Calculated properties

Ta3WSeS7 [R3m] by r2SCAN+rVV10 → nearest-neighbour bond length d(W–S) 2.43 Å, nearest-neighbour bond length d(Ta–S) 2.46 Å, nearest-neighbour bond length d(W–Se) 2.54 Å
Co3Pt7 [C2/m] by DFT (r2SCAN) → atomic volume 14 Å3/atom
Ta4Ru5Sn [P4/mmm] by DFT (r2SCAN) → Vzz(Sn) -6.75 ×10²¹ V/m², EFG asymmetry (Sn) 0.00
Pd6SbTe2 [I4mm] by DFT (r2SCAN) → imaginary part of the dielectric constant due to interband transitions at 0.5 eV 58, imaginary part of the dielectric constant due to interband transitions at 0.75 eV 57, imaginary part of the dielectric constant due to interband transitions at 1 eV 37, imaginary part of the dielectric constant due to interband transitions at 1.25 eV 30, imaginary part of the dielectric constant due to interband transitions at 1.5 eV 23, imaginary part of the dielectric constant due to interband transitions at 2 eV 16